Calculated properties

gaseous GeCl2(OMe2) (name: dichloro(dimethyl ether)germanium) was studied in G0W0@ωB97X-D3(BJ)//ωB97X-D3(BJ) (remark: not checked against measurements), where its binding energy of occupied level 15 counted down from the HOMO, degenerate levels counted once equals 22.5 eV, its binding energy of occupied level 16 counted down from the HOMO, degenerate levels counted once equals 23.8 eV, its binding energy of occupied level 17 counted down from the HOMO, degenerate levels counted once equals 24.5 eV, its binding energy of occupied level 18 counted down from the HOMO, degenerate levels counted once equals 24.6 eV and its binding energy of occupied level 19 counted down from the HOMO, degenerate levels counted once equals 33.4 eV.